DFT results

crystal	space group	case	functional	mean radial displacement of the defect's first coordination shell (positive outward) [Å]	maximum displacement of a host atom from its unrelaxed position [Å]
BaO$_{9}$Sr$_{2}$Ti$_{3}$	#164	neutral vacancy on the O sublattice (site 2 of 2), 30-atom supercell	r2SCAN	0.140	0.141